Computed values

Q: What does r2SCAN give for rhombohedral ordered Mo1.5W0.5O3 (R3)?
A: The density is 8.991 g/cc, the mean nearest-neighbour (NN) spacing is 2.050 angstrom, the cell parameter a is 4.636 angstrom, the c-axis lattice parameter is 16.90 angstrom, the mean separation ⟨d⟩ between molybdenum and its 6 closest neighbors is 2.096 angstrom and the mean separation ⟨d⟩ between tungsten and its 6 closest neighbors is 2.076 angstrom.

Task: estimate the HSE06 result for HgMg5S4Te2 (R3).
Answer: density 3.687 g/cc, mean nearest-neighbour (NN) spacing 2.514 angstrom, cell parameter a 7.325 angstrom, c-axis lattice parameter 20.52 angstrom and average distance from the Mg site to its 4 nearest neighbors 2.581 angstrom

Task: estimate the r2SCAN result for orthorhombic TaTiWSi6 (Fmm2).
Answer: density 7.676 g/cc, mean nearest-neighbour (NN) spacing 2.623 angstrom, cell parameter a 4.570 angstrom, cell parameter along the b axis 8.030 angstrom, c-axis lattice parameter 13.70 angstrom and average distance from the Ti site to its 10 nearest neighbors 2.658 angstrom

Task: estimate the r2SCAN result for cubic FeGaSn (F-43m) (remark: not the ground state; doubtful).
Answer: density 7.877 g/cc, mean nearest-neighbour (NN) spacing 2.557 angstrom, cell parameter a 5.906 angstrom and average distance from the Sn site to its 4 nearest neighbors 2.557 angstrom

Q: What does r2SCAN give for orthorhombic Al3BP4 (Amm2)?
A: The density is 2.450 g/cc, the mean nearest-neighbour (NN) spacing is 2.187 angstrom, the cell parameter a is 3.700 angstrom, the cell parameter along the b axis is 7.448 angstrom, the c-axis lattice parameter is 10.61 angstrom and the average distance from the Al site to its 4 nearest neighbors is 2.341 angstrom.

Q: What does r2SCAN give for trigonal NbV2SiC4 (P3m1)?
A: The density is 4.779 g/cc, the mean nearest-neighbour (NN) spacing is 1.947 angstrom, the cell parameter a is 3.189 angstrom, the c-axis lattice parameter is 10.69 angstrom and the average distance from the V site to its 4 nearest neighbors is 1.954 angstrom.

Q: What does PBEsol give for cubic Ba2ZnTeO6 (Fm-3m)?
A: The density is 7.002 g/cc, the mean nearest-neighbour (NN) spacing is 2.149 angstrom, the cell parameter a is 8.116 angstrom and the average distance from the Te site to its 6 nearest neighbors is 1.949 angstrom.

Q: What does r2SCAN give for hexagonal AgScO2 (P63/mmc)?
A: The density is 5.531 g/cc, the mean nearest-neighbour (NN) spacing is 2.086 angstrom, the cell parameter a is 3.213 angstrom, the c-axis lattice parameter is 12.41 angstrom and the mean separation ⟨d⟩ between scandium and its 6 closest neighbors is 2.121 angstrom.

Q: What does r2SCAN give for Mg2Cd (C2/c)?
A: The density is 4.167 g/cc, the mean nearest-neighbour (NN) spacing is 3.065 angstrom, the cell parameter a is 9.243 angstrom, the cell parameter along the b axis is 5.355 angstrom, the c-axis lattice parameter is 6.111 angstrom and the cell angle beta (conventional cell) is 122.0 degrees.

Task: estimate the r2SCAN result for orthorhombic V3Al (Cmmm).
Answer: density 5.446 g/cc, mean nearest-neighbour (NN) spacing 2.567 angstrom, cell parameter a 3.066 angstrom, cell parameter along the b axis 4.239 angstrom, c-axis lattice parameter 8.435 angstrom and average distance from the Al site to its 8 nearest neighbors 2.640 angstrom

Q: What does r2SCAN give for monoclinic InGa2Al2N5 (Cm)?
A: The density is 5.365 g/cc, the mean nearest-neighbour (NN) spacing is 1.925 angstrom, the cell parameter a is 16.76 angstrom, the cell parameter along the b axis is 3.202 angstrom, the c-axis lattice parameter is 4.532 angstrom and the cell angle beta (conventional cell) is 105.7 degrees.

Q: What does r2SCAN give for orthorhombic WNbSiN (Pmm2)?
A: The density is 10.01 g/cc, the mean nearest-neighbour (NN) spacing is 2.298 angstrom, the cell parameter a is 2.786 angstrom, the cell parameter along the b axis is 2.853 angstrom, the c-axis lattice parameter is 6.655 angstrom and the average distance from the Nb site to its 2 nearest neighbors is 2.255 angstrom.